Computed values

Task: estimate the DFT-PBEsol result for orthorhombic ordered Hf₀.₅Zr₀.₅O₂ in Pmmn, #59 ([100] axis strained uniaxially by -0.8%).
Answer: maximum first-shell bond length around zirconium 2.076 Å and ⟨ε⊥⟩ 0.277 %

Q: What does DFT (LDA) give for orthorhombic HfZr₂TiO₈ in Pmm2, #25 (at a pressure of 5 GPa)?
A: The maximum first-shell bond length around zirconium is 2.383 Å and the volumetric strain is -2.340 %.

Task: estimate the DFT (r2SCAN) result for orthorhombic ordered Hf₀.₅Zr₀.₅N in Pmma, #51 (-2.4% equibiaxial strain in (010)).
Answer: maximum first-shell bond length around zirconium 2.265 Å and lattice strain Δd/d0 of the (010) planes 1.399 %

Q: What does DFT-PBE give for monoclinic Hf₄Zr₂C₃N₃ in Cm, #8 (-2.4% equibiaxial strain in (010))?
A: The maximum first-shell bond length around zirconium is 2.356 Å and the lattice strain Δd/d0 of the (010) planes is 1.375 %.

Q: What does DFT-PBEsol give for orthorhombic ZrRuCo₅Ge₆ in Cmm2, #35 (-3% equibiaxial strain in (010))?
A: The maximum first-shell bond length around zirconium is 3.214 Å and the lattice strain Δd/d0 of the (010) planes is 2.356 %.